Calculated properties

* Ni9Zn3B2C3 (space group No. 189): PBE atomic volume 9.6 Å³/atom
* HfZr2Nb2O10 (hafnium zirconium niobium oxide) (space group No. 166), +1% biaxial strain in the (0001) plane: PBE unit-cell edge length a 3.612 Å, c lattice constant 43.35 Å, crystal density 7.186 g/cm³, mean nearest-neighbor separation 2.176 Å, smallest first-neighbour distance of oxygen 2.143 Å, distance from O to its farthest first-shell neighbor 2.563 Å
* HfTiGe2Si2 (space group No. 22), -1.6% biaxial strain in the (010) plane: PBEsol atomic volume 15.5 Å³/atom
* 3R-molybdenum(IV) selenide, +1% biaxial strain in the (0001) plane, other dimensions held: rev-vdW-DF2 energy relative to the unstrained structure 2.537 meV/atom, half-trace of the in-plane stress tensor (compression negative) 2.112 GPa
* PbZrO3 (lead zirconium oxide) (space group No. 38): LDA hole eff. mass (directional harmonic avg.) 0.607 mₑ
* W3C (tritungsten carbide) (space group No. 62), -2.4% biaxial strain in the (010) plane: r²SCAN unit-cell edge length a 5.420 Å, lattice parameter b 7.750 Å, c lattice constant 4.860 Å, crystal density 18.34 g/cm³, mean nearest-neighbor separation 2.152 Å, smallest first-neighbour distance of tungsten 2.140 Å
* Na2LiSbO4 (space group No. 187), +1% biaxial strain in the (0001) plane, other dimensions held: MACE-MPA-0 (machine-learned potential) energy relative to the unstrained structure 1.473 meV/atom, half-trace of the in-plane stress tensor (compression negative) 1.704 GPa
* TiNbCu3 intermetallic (space group No. 107), +0.5% biaxial strain in the (001) plane: PBEsol electronic DOS in a window of about ±0.2 eV centered on the Fermi energy 0.592 states/eV per atom, spin polarisation of the electronic states near the Fermi level 1.69 %, maximum local spin moment 0.178 Bohr magnetons, energy relative to the unstrained structure 0.235 meV/atom, half-trace of the in-plane stress tensor (compression negative) 0.714 GPa
* Pb3SiC2 (space group No. 156): SCAN (remark: doubtful: it includes the strain energy of another functional's geometry) formation enthalpy 0.78 eV atom⁻¹
* corundum-type indium sesquioxide (space group No. 167): r²SCAN calculated electronic band gap 1.80 eV [experiment: band gap 3.0 eV (corundum type, approximate)]
* TiBiSc2O6 (titanium bismuth scandium oxide) (space group No. 146): PBE total magnetic moment per atom 0.09 μB per atom
* Ag2Cr3TaO8 (silver chromium tantalum oxide) (space group No. 186): r²SCAN maximum local spin moment 2.940 Bohr magnetons
* 24R-SiC (space group R3m): rSCAN (remark: doubtful: it includes the strain energy of another functional's geometry) formation enthalpy -0.35 eV atom⁻¹ [experiment: SiC (3C, F-43m): formation enthalpy -62.7 kJ/mol, or -0.325 eV/atom (298 K)]
* trigonal elemental selenium: PBEsol+D3 lowest zone-center optical phonon frequency (negative if imaginary) 134.7 1/cm
* LiIr intermetallic (space group No. 187), +4.5% shear strain between [0001] and [11-20]: LDA (VWN) electronic DOS in a window of about ±0.2 eV centered on the Fermi energy 0.630 states/eV per atom
* HfTa2NbO8 (hafnium tantalum niobium oxide) (space group No. 44): MACE-MPA-0 (machine-learned potential) atomic volume 12.3 Å³/atom
* Pb2OF5 (space group No. 12): PBEsol mean first-shell distance ⟨R⟩ for the Pb site 2.226 Å
* LiCrTiO4 (space group Imma), +0.8% biaxial strain in the (010) plane: MACE-MPA-0 (machine-learned potential) atomic volume 10.8 Å³/atom
* Al2NP (space group No. 156): PET-MAD-S 1.6 (machine-learned potential) lowest zone-center optical phonon frequency (negative if imaginary) 171.1 1/cm
* Ga2BiCl (gallium bismuth chloride) (space group No. 187): r2SCAN+rVV10 (remark: doubtful: it includes the strain energy of another functional's geometry) formation enthalpy -0.21 eV atom⁻¹
* calcite-type ferric borate, spins ferromagnetic: r²SCAN total magnetic moment per atom 1.00 μB per atom
* Sc4O3Se3, sheet: LAK VBM depth below vacuum 5.84 eV
* Nb3Sb (niobium antimonide) (space group No. 223), +1.6% biaxial strain in the (001) plane, other dimensions held: PBEsol (remark: doubtful) electronic DOS in a window of about ±0.2 eV centered on the Fermi energy 0.491 states/eV per atom
* Sr2TiRuO6 (strontium titanium ruthenium oxide) (space group No. 123), +3.6% biaxial strain in the (100) plane: PBEsol (remark: doubtful) energy relative to the unstrained structure 27.56 meV/atom, half-trace of the in-plane stress tensor (compression negative) 10.36 GPa